Compound  Space group  Theory  Calculated energy band gap [eV]
Al2B4AsP5  Cm  HISS  1.26
La₃N₂  R3̄m, rhombohedral  HSE06+D3(BJ)  0.00